DFT results

compound & case & theory & S at carrier concentration 1e+18 cm⁻³ and T = 900 K [uV/K] & S at carrier concentration 1e+19 cm⁻³ and T = 900 K [uV/K] & S at carrier concentration 1e+20 cm⁻³ and T = 900 K [uV/K] & S at carrier concentration 1e+21 cm⁻³ and T = 900 K [uV/K] \\
\hline
zinc blende aluminum phosphide & holes & r2SCAN + SOC & 740 & 542 & 345 & 160 \\